DFT results

PBEsol predicts that W guest atoms at the symmetric (11-24)[1-100] tilt boundary of hcp Ru (1.55 solutes per nm² of boundary) (remark: the same calculation in r2SCAN missed its lab check) has an impurity segregation energy at its preferred segregation site, relative to its preferred site in bulk ruthenium (negative if bound) of -0.13 eV.